Computed values

We ran r2SCAN on Y2IrPt3Al4 (space group P-4m2) and found that its imaginary part of the dielectric constant due to interband transitions at 3 eV is 8.1 and its imaginary part of the dielectric constant due to interband transitions at 5 eV is 7.5.
We ran r2SCAN on Sc2MgAu4In (space group R-3m) and found that its intraband plasma frequency is 4.60 eV, its Fermi velocity v_F (rms) is 6.04 ×10⁵ m/s, its ρλ is 15.3 ×10⁻¹⁶ Ω m², its lowest free-carrier plasma energy is 4.48 eV, its largest principal plasma frequency is 4.67 eV and its ρλ product along the best axis is 15.0 ×10⁻¹⁶ Ω m².
When CeScI4 (space group P2/m) is calculated with r²SCAN+rVV10, the μ_0M is 0.15 T and the spin polarization P at the Fermi energy is 76 %.
When the Mössbauer hyperfine parameters of 237Np in K2PbNp3S8 (space group R3m) is calculated with r²SCAN+rVV10, the δ(Np) relative to NpAl2 is -3 mm/s.
We ran r2SCAN on RuIrGa2 (space group P4/mmm) and found that its CIE L* is 69, its redness (a*) is 1, its b* coordinate in CIELAB colour space is -5 and its chroma in the CIE L*a*b* colour space is 5.
When C6H16Cl2N2 (space group P2_1/c) is calculated with HSE06, the computed smallest direct gap is 7.22 eV and the computed SOC-corrected band gap is 7.01 eV.
When ZrPd6Te (space group P4/mmm) is calculated with r2SCAN, the N_4d(E_F) of Zr in states/(eV·Zr atom) is 0.53, the N_4d(E_F) of Pd in states/(eV·Pd atom) is 0.34, the N_5s(E_F) of Te in states/(eV·Te atom) is 0.027 and the N_5p(E_F) of Te in states/(eV·Te atom) is 1.09.
When ZrPd6Ga (space group P4/mmm) is calculated with r2SCAN, the atomic volume is 15.3 Å^3/atom.
When Ba2RhPaO6 (space group Fm-3m) is calculated with r2SCAN, the Ba 5p orbital occupancy per atom is 5.9, the barycentre of the filled part of the Ba 5p band referenced to the valence band edge E_v is -12.29 eV, the Rh 4d orbital occupancy per atom is 7.2, the barycentre of the filled part of the Rh 4d band referenced to the valence band edge E_v is -2.27 eV, the Pa 6d orbital occupancy per atom is 1.7 and the barycentre of the filled part of the Pa 6d band referenced to the valence band edge E_v is -4.26 eV.
We ran r²SCAN+rVV10 on Tl2AgU2Se6 (space group C2/m) and found that its N_6s(E_F) of Tl in states/(eV·Tl atom) is 0.005, its N_6p(E_F) of Tl in states/(eV·Tl atom) is 0.008, its N_4d(E_F) of Ag in states/(eV·Ag atom) is 0.008, its N_6d(E_F) of U in states/(eV·U atom) is 0.061, its N_5f(E_F) of U in states/(eV·U atom) is 0.65 and its N_4p(E_F) of Se in states/(eV·Se atom) is 0.030.
We ran r²SCAN+rVV10 on Cs2ZnTiSe4 (space group Fddd) and found that its cesium electric field gradient (V_zz) is 3.16 ×10²¹ V/m², its electric field gradient asymmetry η at the cesium nucleus is 0.31, its Cs quadrupolar coupling constant C_Q (absolute value) is 0.262 MHz, its frequency of the uppermost Cs NQR line is 0.056 MHz, its zinc electric field gradient (V_zz) is -2.25 ×10²¹ V/m² and its electric field gradient asymmetry η at the zinc nucleus is 0.02.
We ran r2SCAN on La4MgIn3 (space group I4/mmm) and found that its average Bader volume of La is 27.6 Å^3, its average Bader volume of Mg is 25.2 Å^3 and its average Bader volume of In is 37.9 Å^3.